Task: estimate the r2SCAN+rVV10 result for O3 on clean sphalerite-structure ZnS(110) (not dissociated, surface concentration 0.82E14 cm-2) (remark: at best metastable, as a reacted form is lower in r2SCAN+rVV10).
Answer: Bader charge on the adsorbate (net, positive for electron loss) -0.38 e and change in vacuum level on adsorption 0.04 eV

Task: estimate the PBEsol on rescaled r2SCAN geometries result for the V_Si–O complex in hexagonal VSi2 (vanadium disilicide) [No. 180] (O coordinated by 1 Si and 2 V, vacancy formation energy included, O from H2O releasing H2, removed Si referenced to elemental Si) (remark: not checked against measurements).
Answer: heat of solution without zero-point correction 3.31 eV and energy of dissolution (r2SCAN ZPVE included) 3.09 eV

Task: estimate the rev-vdW-DF2 result for Co(CO)3(NO) adsorbed on the Si-precovered (13.7 nm⁻²), Co/Si-terminated (100) surface of CoSi (cell cross-section 1.17 nm^2) (remark: this method missed its lab check on clean surfaces; an adsorbed state may be short-lived).
Answer: adsorption energy (negative values indicate binding) -1.74 eV

Task: estimate the HSE06 (partly with r2SCAN force constants) + T-matrix and Boltzmann transport result for a K dopant on an In site in rhombohedral ZnInGaO4 (IGZO) [No. 160] (ordered host, 1×10²⁰ defects per cm³ in charge state -2, at 300 K, within the RTA, excluding free-carrier scattering) (remark: the same calculation in r2SCAN missed its lab check on dopants that give free carriers; the defect's scattering is probably a little low; the real, disordered material conducts heat much less well).
Answer: frequency at which the cumulative κL reaches 50% of its total 1.7 THz and MFP at the 50% point of the phonon thermal conductivity accumulation function 170 nm

Q: What does r2SCAN with semicore states give for an O atom (bonded to 1 In and 2 Ga at 1.87 to 2.13 Å) in amorphous In-Ga-O with In:Ga = 1:2 (pristine, quenched model 7) (remark: such values missed their lab check; a learned potential made the glass)?
A: The ¹⁷O quadrupole coupling constant (C_Q) is 3.05 MHz.

Task: estimate the RPBE//rev-vdW-DF2 result for OC(O)CC(O)O(ads) → CC(O)O(ads) + CO2(ads) on Pt(111) (remark: not checked against measurements).
Answer: reaction energy with each species adsorbed separately -1.36 eV

Q: What does HSE06 ΔSCF give for an O atom (bonded to 2 Si at 1.64 to 1.66 Å with an angle of 163°; 3.5 Å from the defect's centre; 1.0 Å into the amorphous SiO2 from the interface at the Si face (0001) of 4H-SiC) at an O vacancy with added F (charge +1; 0.9 Å into the amorphous SiO2 from the interface at the Si face (0001) of 4H-SiC) in a stack of SiO2/4H-SiC stack with (0001) and (000-1) interfaces (remark: atoms' shifts narrowly missed their lab check; one small model of the interface)?
A: The O 1s core-electron binding energy shift (ΔCEBE), zeroed at the interior average of the amorphous SiO2 film without the defect is -0.05 eV.

Q: What does PBEsol on HSE06 geometries give for S on O's site in beta-Ga2O3 [C2/m] (charge +1, spin 1/2, on the O site with 3 Ga at a mean 1.91 Å, about C1 symmetry, nucleus: S with 3 Ga at 2.22 to 2.46 Å and 1 O at 2.54 Å, part of the defect and with the most spin) (remark: this charge is never the stable one)?
A: The ³³S NQCC is -25.9 MHz and the spin density integrated over the atom's Voronoi cell is 0.475 electrons.

Q: What does DD-r2SCAN + one-dimensional multiphonon theory with HSE06 coupling give for a Fe dopant on a Hf site in tetragonal HfSiO4 (hafnium orthosilicate) [No. 141] (overall spin moment 7 μB when the defect charge is +1, 6 μB when it is 0, metastable arrangement when it is +1) (remark: the spin is unsure; from an extrapolated curve; near or past the s-wave limit, so it only shows fast capture; such values missed their lab check badly, and real capture can be far faster)?
A: The σp (direct multiphonon, 300 K, q = 0) is 1.2e-13 cm².

Task: estimate the r2SCAN+rVV10//rev-vdW-DF2 result for the decomposition of adsorbed Ni(cyclo[CCHCHCHCH])(CH2CHCH2) to adsorbed Ni(CH2CHCH2) and adsorbed cyclo[CCHCHCHCH] on the aluminum-terminated (100) surface of NiAl (remark: the same calculation in rev-vdW-DF2 missed its lab check; an adsorbate's ring lies on the surface, and has nearly left its metal; the saddle has no imaginary mode on a rigid slab; close to its periodic image, so may depend on the cell's size).
Answer: activation energy from the adsorbed reactant 0.77 eV

Task: estimate the result of a collision-limit estimate on CCSD(T)//PBE0-D3(BJ) for the gas-phase reaction NiF2 → NiF + F (remark: not checked against measurements; the program warned about an electronic state; a large T1 diagnostic).
Answer: log10 of the upper-bound first-order rate constant (s⁻¹) in the high-pressure limit at 200 °C -39.4, log10 of the upper-bound first-order rate constant (s⁻¹) in the high-pressure limit at 300 °C -29.6 and log10 of the upper-bound first-order rate constant (s⁻¹) in the high-pressure limit at 400 °C -22.7

Q: What does optB88-vdW//rev-vdW-DF2 give for bond scission in adsorbed CH3CH2CH2CH2 yielding CH3CH2CH2CH* + H* on the Si/Ti-terminated (131) plane of the C54 polymorph of TiSi2 (Miller indices for a < b < c) (remark: the same calculation in rev-vdW-DF2 missed its lab check)?
A: The activation energy from the adsorbed reactant is 0.82 eV.

Q: What does r2SCAN give for Hf migration by the vacancy mechanism in Nb2N [P-31m] (on Nb's site, paired with a vacancy of Nb)?
A: The q_Bader(Hf) at the transition state is 1.45 e, the magnetic moment of Hf at the transition state is 0 μB, the relaxation volume at the saddle point is 1.2 Å3 and the minimum Hf-N distance at the transition state is 2.16 Å.

Task: estimate the PBEsol on HSE06 geometries result for a Sr dopant on a Hf site next to a Mg dopant on a Hf site in HfZrO4 (hafnium zirconate) [No. 7] (polar orthorhombic phase, Hf and Zr in alternate (001) planes, charge -1, spin 1/2, about C1 symmetry, nucleus: O with 2 Zr at 2.11 to 2.22 Å, 1 Hf at 2.18 Å, 1 Mg at 2.24 Å and 1 O at 2.40 Å, 3.14 Å from the atom with the most spin) (remark: this charge is never the stable one; the sign means little, as η is near 1).
Answer: eQV_zz/h at the ¹⁷O nucleus -1.52 MHz

Task: estimate the r2SCAN result for an O atom (bonded to 2 Ga and 1 Zn; 3.68 Å from the defect) at interstitial H (charge -1; as a hydroxyl; nearest metals Ga at 2.3 Å, Ga at 2.4 Å, Ga at 2.6 Å, Zn at 2.7 Å and Ga at 3.1 Å) in amorphous Ga-Zn-O with Ga:Zn = 5:1 (remark: not checked against measurements; a learned potential made the glass; metals trap two of the electrons; without the cell's charged background, about 0.2 eV higher per unit of positive charge; with the core hole its sign may differ).
Answer: initial-state O 1s core-level binding energy shift relative to the O average in the defect-free film 0.22 eV and O 1s binding energy shift without final-state effects, relative to the same atom in the absence of the defect 0.08 eV

Task: estimate the r2SCAN+rVV10 result for the band of the twist of CH2 bonded to C and Si (mixed with the rock of CH3 bonded to C; the lower in wavenumber of 2 such; one mode per cell) at the reacting site after the step O-H* + Si(nPr)Cl3 → O-Si(nPr)Cl2* + HCl on hydroxylated (-111) surface of monoclinic HfO2 with 2.3 terminal OH/nm² and 2.3 bridging OH/nm² (supercell cross-section 1.3 nm²) (remark: such values missed their lab check in r2SCAN+rVV10; the product may have lower forms).
Answer: wave number (harmonic) 1023 cm-1 and harmonic frequency with H replaced by D 753 cm-1

Q: What does rev-vdW-DF2 give for TaCl5 adsorbed on the clean Ni(111) surface (not dissociated, surface concentration 1.20E14 cm-2) (remark: the same calculation in r2SCAN+rVV10 missed its lab check)?
A: The E_ads (negative for stable adsorption) is -2.53 eV.

Q: What does r2SCAN+rVV10 give for the reaction HCl(g) → HCl(surface, split or whole) on reconstructed alpha-cristobalite SiO2(101) slab with NH2, 4.9 HCl per nm² adsorbed (1.63 nm^2 surface supercell) (remark: not checked against measurements; the surface is metastable, as it has a lower form)?
A: The mean reaction energy between zero coverage and this coverage is -1.04 eV and the average reaction energy from 3.7 per nm² to this coverage is -1.11 eV.

Task: estimate the HSE06-D3(BJ)//r2SCAN+rVV10 result for the ligand transfer F* + SiHCl(CH3)2 → Cl* + SiHF(CH3)2, which hands Cl to a top Ga atom (originally bonded to 5 F) on amorphous form of GaF3 (1.39 nm^2 surface supercell) (remark: not checked against measurements; one site of one small amorphous model).
Answer: adsorption energy of the unreacted molecule (negative = exothermic) -0.55 eV, E_rxn, isolated reactants to isolated products -0.75 eV, energy of reaction from the isolated reactants to the adsorbed products, without desorption -1.24 eV and product desorption energy 0.49 eV

Q: What does HSE06 on r2SCAN+rVV10 geometries give for a freestanding (101)-oriented ZrO2 thin film 6 cation layers thick, cut from the ferroelectric orthorhombic Pca2_1 phase (Ps along c, 1 × (OH⁻ on the + face, H⁺ on the − face) adsorbed per cell of area 37 Å²) (remark: not checked against measurements; the bare film is only metastable)?
A: The H2O uptake energy of the bare film, normalised to the number of charge pairs placed on its faces (negative if favourable) is -2.469 eV.

Q: What does r2SCAN on rescaled PBEsol geometries give for a substrate-free layer, 1.19 nm thick, parallel to the (0001) plane of hexagonal Co (cobalt metal) [No. 194] (6 atomic layers thick, top surface covered by an ordered fluorine overlayer at 9.6 atoms nm⁻², T = 300 K, current ∥ [1-100]) (remark: not checked against measurements)?
A: The Sharvin conductance per width GSh/W at a Fermi-level offset of -0.2 eV is 13.6 G₀/nm, the Sharvin conductance per width GSh/W at a Fermi-level offset of -0.1 eV is 13.4 G₀/nm, the Sharvin conductance per width GSh/W at a Fermi-level offset of +0.1 eV is 14.8 G₀/nm and the Sharvin conductance per width GSh/W at a Fermi-level offset of +0.2 eV is 15.9 G₀/nm.

Task: estimate the RPBE//rev-vdW-DF2 result for the reaction iPr-dad* → CH3CH(CH3)NCHCNCH(CH3)CH3* + H* on Co/Si-terminated CoSi2(110) (iPr-dad: 1,4-diisopropyl-1,4-diazabutadiene) (remark: not checked against measurements).
Answer: reaction energy with each species adsorbed separately -0.34 eV

Task: estimate the r2SCAN result for cerium-doped Ga2O3 in the α (R-3c) phase (Ce on 6.25% of Ga sites, 2.6×10²¹ Ce atoms per cm³) (neutral dopants on a regular lattice, r2SCAN cell of the dopant-free crystal, SOC off) (remark: the same calculation in HSE06 missed its lab check; dopant states pin the Fermi level, so the carrier count is an estimate).
Answer: calculated ΔEg on doping (host-like band edges) 0.314 eV

Q: What does r2SCAN ΔSCF give for a Sn dopant on an In site next to a P-on-In antisite in InP (indium(III) phosphide) (charge +1, atom: Sn with 4 P at 2.49 to 2.54 Å, part of the defect) (remark: such values missed their lab check, which had only other elements; one k-point can split like atoms by about 0.3 eV)?
A: The Sn 3d BE shift referenced to the tin-on-indium defect with charge +1 is -0.27 eV, the Sn 3d BE shift due to initial-state effects, relative to the Sn-on-In defect at q = +1 is -0.28 eV and the final-state component of the Sn 3d CLS (vs. Sn_In with q = +1) is 0.01 eV.

Q: What does HSE06 on r2SCAN geometries give for an In atom (bonded to 6 O; 3.90 Å from the defect) at interstitial H (charge -1; as H on metal; nearest metals Zn at 1.6 Å, Zn at 1.7 Å, Ga at 3.0 Å, Ga at 3.1 Å and Zn at 3.6 Å) in amorphous phase of In-Ga-Zn-O with 1:1:4 cation stoichiometry (remark: such values missed their lab check, which had only other elements; a learned potential made the glass; usually not the lowest form at this charge; the sign means little, as η is near 1)?
A: The C_Q(¹¹⁵In) is -240 MHz.

Task: estimate the binary-encounter-Bethe (BEB) theory on G0W0 levels//ωB97X-D3(BJ) result for gaseous Si(NMe2)(OMe)2 (name: (dimethylamido)dimethoxosilicon) (remark: not checked against measurements).
Answer: electron energy at which the ionization cross section peaks 76 eV

Task: estimate the r2SCAN on r2SCAN+rVV10 geometries result for a surface Si atom (bonded to 3 Si, and to O of the adsorbate; 0.2 Å above the adsorbate-free surface's top heavy atom) beside reacted RuO4 (split into HO3Ru (with H from the slab, on Si) and O (on Si)) on hydrogen-passivated Si(110) surface with one H per outermost Si atom (0.80 nm⁻² coverage) (remark: other products may be lower).
Answer: Q_Bader of Si (ground state) 1.07 e and Bader charge of Si with the core hole (hole charge included) 0.10 e

Task: estimate the r2SCAN ΔSCF result for a Zn atom (neighbours O at 1.92, 1.96 and 1.99 Å; H at 1.77 Å; nearest metal Zn at 2.80 Å; 1.77 Å from the defect) at an O vacancy holding one H (charge +1; as H on metal; the missing O was bonded to 1 In and 2 Zn; nearest metals Zn at 1.8 Å, Zn at 1.9 Å, In at 2.0 Å, In at 3.2 Å and In at 3.7 Å) in amorphous In-Zn-O with In:Zn = 5:1 (remark: not checked against measurements; a learned potential made the glass; without the cell's charged background, about 0.2 eV higher per unit of positive charge).
Answer: Zn 2p core-level shift (CLS) from the mean Zn binding energy in the pristine film 0.42 eV

Q: What does CCSD(T) with measured sublimation enthalpies and rev-vdW-DF2's formation energy of the solid give for the reaction Sc(MeCp)3(g) + 3 Al(CH3)3(g) → Al3Sc(s) + 3 cyclo[C(CH2)CHCHCHCH](g) + 9/2 C2H4(g) + 6 H2(g)?
A: The reaction enthalpy ΔH at T = 298 K is 9.57 eV.

Task: estimate the HSE06 ΔSCF on r2SCAN+rVV10 geometries result for an F atom (bonded to Hf; one of 2 alike) of intact adsorbed HfF4 on NH2-, OH- and NH-terminated amorphous Si2N2O (1.7, 3.4 and 3.4 per nm², respectively) (0.85 nm⁻² coverage) (remark: not checked against measurements; one small patch, and a learned potential made the glass; the surface is metastable, as it has a lower form).
Answer: chemical shift ΔEb of the fluorine 1s binding energy relative to fluorine bonded to hafnium in HfF4 vapour -3.15 eV

Task: estimate the r2SCAN+rVV10 result for HfO2 in the antipolar Pbca structure, dual-substituted on the cation sublattice with 12.5% Y and 6.25% W (relaxed lattice parameters and positions (zero stress), one Hf26Y4W2O64 SQS, no configurational averaging).
Answer: cell volume normalized per cation site 33.44 Å3

Task: estimate the r2SCAN result for a Zn atom (with a share of the trapped electrons; neighbours O at 1.94, 2.04 and 2.21 Å; nearest metal Ga at 2.51 Å; 1.56 Å from the defect) at an O vacancy (charge 0; the missing O was bonded to 1 Ga and 3 Zn; nearest metals Zn at 1.6 Å, Ga at 1.7 Å, Zn at 2.3 Å, Zn at 2.5 Å and In at 3.2 Å) in amorphous phase of In-Ga-Zn-O with 3:2:1 cation stoichiometry (remark: such values missed their lab check; a learned potential made the glass; the sign means little, as η is near 1).
Answer: ⁶⁷Zn quadrupolar coupling constant C_Q 20.7 MHz and electric-field-gradient (EFG) asymmetry η 0.90